First-principles data

| crystal | space group | functional | result | experiment |
|---|---|---|---|---|
| monoclinic Sr2ScTaO6 | P21/c, No. 14 | DFT (r2SCAN) | calculated density 6.30 g/cm³; energy above the convex hull of competing phases -76 meV/atom; atomisation energy per atom 6.76 eV/atom | - |
| tetragonal Ag2Cu2O3 | I41/amd, No. 141 | DFT (r2SCAN) | calculated density 7.03 g/cm³; energy above the convex hull of competing phases 8 meV/atom; atomisation energy per atom 3.66 eV/atom | - |
| YIrGe2 | Immm | DFT (r2SCAN) | calculated density 9.34 g/cm³; energy above the convex hull of competing phases -29 meV/atom; atomisation energy per atom 5.63 eV/atom; DOS at the Fermi level 0.29 per eV per atom | - |
| GaSiO3 | P21 | DFT (r2SCAN) | calculated density 3.27 g/cm³; energy above the convex hull of competing phases 88 meV/atom; atomisation energy per atom 5.64 eV/atom | - |
| monoclinic Ti8C3N4 | C2/m, No. 12 | DFT (r2SCAN) | calculated density 5.08 g/cm³; energy above the convex hull of competing phases 27 meV/atom; atomisation energy per atom 6.79 eV/atom; DOS at the Fermi level 0.26 per eV per atom | - |
| orthorhombic copper germanium telluride | Imm2, No. 44 | r2SCAN+rVV10 | calculated density 6.11 g/cm³; energy above the convex hull of competing phases 15 meV/atom; atomisation energy per atom 3.40 eV/atom; DOS at the Fermi level 0.15 per eV per atom | Cu2GeTe3 (phase not stated): density 5.95 g/cm³ (300 K) |
| cubic AgSc5S8 | F-43m, No. 216 | DFT (r2SCAN) | calculated density 3.17 g/cm³; energy above the convex hull of competing phases 31 meV/atom; atomisation energy per atom 5.28 eV/atom | - |
| monoclinic VB2O4 | C2/c, No. 15 | r2SCAN+U+rVV10 | calculated density 4.07 g/cm³; energy above the convex hull of competing phases -33 meV/atom | - |
| tetragonal ThGeSe | I4/mmm, No. 139 | DFT (r2SCAN) | calculated density 8.75 g/cm³; energy above the convex hull of competing phases -97 meV/atom; atomisation energy per atom 5.56 eV/atom; DOS at the Fermi level 0.16 per eV per atom | ThGeSe (P4/nmm): density 8.75 g/cm³ (experimental density) |
| monoclinic dipotassium trimolybdate | C2/c, No. 15 | DFT (r2SCAN) | calculated density 3.58 g/cm³; energy above the convex hull of competing phases 8 meV/atom; atomisation energy per atom 5.34 eV/atom | density 3.64 g/cm³ (single crystal, X-ray density, X-ray diffraction) |
| tetragonal HfZnAl2 | P4/mmm, No. 123 | DFT (r2SCAN) | calculated density 7.56 g/cm³; energy above the convex hull of competing phases -11 meV/atom; atomisation energy per atom 4.18 eV/atom; DOS at the Fermi level 0.24 per eV per atom | - |
| orthorhombic Sc5Ge2Bi2 | Cmce, No. 64 | DFT (r2SCAN) | calculated density 6.38 g/cm³; energy above the convex hull of competing phases -8 meV/atom; atomisation energy per atom 4.51 eV/atom; DOS at the Fermi level 0.67 per eV per atom | - |